Calculated properties

Within DD-RSH-CAM, a gallium substitutional on aluminum in ordered AlSb0.125As0.875 (space group F-43m, cubic) (ordered-alloy host, Wyckoff position 16e, coordinated by 3 As and 1 Sb (mean bond length 2.49 Å)) is found to have a Ga–As nearest-neighbour bond length for charge 0 of 2.47 Å and an off-center distance of the Ga dopant, charge state 0 of 0.01 Å.